Task: estimate the r²SCAN shifted to the HSE06 gap result for Ca6PbO8 (Fm-3m).
Answer: refractive index n (λ → ∞) 1.87, ε<sub>∞</sub> 3.51, n at 589 nm 1.92, Abbe coefficient 26, direct absorption onset at α = 1 μm⁻¹ 3.63 eV and calculated absorption onset relative to the band gap 0.28 eV

Q: What does r²SCAN shifted to the HSE06 gap give for EuGdV<sub>2</sub>O<sub>8</sub> (I-4m2)?
A: The refractive index n (λ → ∞) is 1.95, the ε<sub>∞</sub> is 3.81, the n at 589 nm is 1.99, the birefringence in the long-wavelength limit is 0.141, the birefringence at 589 nm is 0.152 and the Abbe coefficient is 32.

Q: What does r²SCAN+U+rVV10 shifted to the HSE06 gap give for KSrMoCl6 (P-31c)?
A: The refractive index n (λ → ∞) is 1.73, the ε<sub>∞</sub> is 3.01, the n at 589 nm is 1.77, the birefringence in the long-wavelength limit is 0.021, the birefringence at 589 nm is 0.022 and the Abbe coefficient is 30.

Task: estimate the r²SCAN shifted to the HSE06 gap result for Rb3Eu(BO3)2 (Pnnm).
Answer: refractive index n (λ → ∞) 1.72, ε<sub>∞</sub> 2.97, n at 589 nm 1.83, birefringence in the long-wavelength limit 0.118, birefringence at 589 nm 0.229 and direct absorption onset at α = 1 μm⁻¹ 2.58 eV

Q: What does r²SCAN+rVV10 shifted to the HSE06 gap give for HgZn3Se4 (Pmn21)?
A: The refractive index n (λ → ∞) is 2.60, the ε<sub>∞</sub> is 6.76, the n at 589 nm is 2.86, the birefringence in the long-wavelength limit is 0.032, the birefringence at 589 nm is 0.080 and the direct absorption onset at α = 1 μm⁻¹ is 1.76 eV.

Task: estimate the r²SCAN+rVV10 shifted to the HSE06 gap result for NaAgIn<sub>2</sub>S<sub>4</sub> (I-4).
Answer: refractive index n (λ → ∞) 2.26, ε<sub>∞</sub> 5.11, n at 589 nm 2.44, birefringence in the long-wavelength limit 0.050, birefringence at 589 nm 0.020 and direct absorption onset at α = 1 μm⁻¹ 2.32 eV

Q: What does r²SCAN+rVV10 shifted to the HSE06 gap give for C<sub>12</sub>H<sub>19</sub>BiN<sub>2</sub>O<sub>4</sub>S (Pc)?
A: The refractive index n (λ → ∞) is 1.69, the ε<sub>∞</sub> is 2.86, the n at 589 nm is 1.72, the birefringence in the long-wavelength limit is 0.099, the birefringence at 589 nm is 0.113 and the Abbe coefficient is 30.

Q: What does r²SCAN shifted to the HSE06 gap give for RbBa2ReO6 (P21/c)?
A: The refractive index n (λ → ∞) is 2.07, the ε<sub>∞</sub> is 4.29, the n at 589 nm is 2.16, the birefringence in the long-wavelength limit is 0.029, the birefringence at 589 nm is 0.033 and the Abbe coefficient is 16.

Q: What does r²SCAN+rVV10 shifted to the HSE06 gap give for C<sub>16</sub>H<sub>8</sub>S<sub>4</sub>Se<sub>4</sub> (P-1)?
A: The refractive index n (λ → ∞) is 2.01, the ε<sub>∞</sub> is 4.03, the n at 589 nm is 2.09, the birefringence in the long-wavelength limit is 0.236, the birefringence at 589 nm is 0.270 and the Abbe coefficient is 16.

Q: What does r²SCAN+rVV10 shifted to the HSE06 gap give for Cs2CuScBr6 (Fm-3m)?
A: The refractive index n (λ → ∞) is 1.95, the ε<sub>∞</sub> is 3.80, the n at 589 nm is 2.01, the Abbe coefficient is 19, the direct absorption onset at α = 1 μm⁻¹ is 3.62 eV and the calculated absorption onset relative to the band gap is 0.13 eV.

Task: estimate the r²SCAN shifted to the HSE06 gap result for BiGaAl<sub>2</sub>O<sub>6</sub> (C2/c).
Answer: refractive index n (λ → ∞) 1.94, ε<sub>∞</sub> 3.76, n at 589 nm 1.99, birefringence in the long-wavelength limit 0.099, birefringence at 589 nm 0.095 and Abbe coefficient 26

Task: estimate the r²SCAN+rVV10 shifted to the HSE06 gap result for RbNbOI<sub>4</sub> (C2).
Answer: refractive index n (λ → ∞) 2.39, ε<sub>∞</sub> 5.71, n at 589 nm 2.79, birefringence in the long-wavelength limit 0.488, birefringence at 589 nm 0.969 and direct absorption onset at α = 1 μm⁻¹ 1.82 eV

Task: estimate the r²SCAN+rVV10 shifted to the HSE06 gap result for SrUSn<sub>2</sub>S<sub>6</sub> (R3).
Answer: refractive index n (λ → ∞) 3.09, ε<sub>∞</sub> 9.53, n at 589 nm 2.58, birefringence in the long-wavelength limit 0.331, birefringence at 589 nm 0.609 and direct absorption onset at α = 1 μm⁻¹ 1.51 eV

Q: What does r²SCAN shifted to the HSE06 gap give for Zr<sub>2</sub>RuPdBi<sub>2</sub> (I-42d)?
A: The refractive index n (λ → ∞) is 4.27, the ε<sub>∞</sub> is 18.3, the n at 589 nm is 5.82, the birefringence in the long-wavelength limit is 0.027, the birefringence at 589 nm is 0.062 and the direct absorption onset at α = 1 μm⁻¹ is 1.47 eV.

Task: estimate the r²SCAN+rVV10 shifted to the HSE06 gap result for C<sub>13</sub>H<sub>18</sub>N<sub>4</sub>O<sub>3</sub> (C2/c).
Answer: refractive index n (λ → ∞) 1.69, ε<sub>∞</sub> 2.87, n at 589 nm 1.72, birefringence in the long-wavelength limit 0.179, birefringence at 589 nm 0.200 and Abbe coefficient 32

Q: What does r²SCAN+U shifted to the HSE06 gap give for BaNiPuO6 (P21/c)?
A: The refractive index n (λ → ∞) is 2.25, the ε<sub>∞</sub> is 5.08, the n at 589 nm is 2.48, the birefringence in the long-wavelength limit is 0.234, the birefringence at 589 nm is 0.352 and the direct absorption onset at α = 1 μm⁻¹ is 2.31 eV.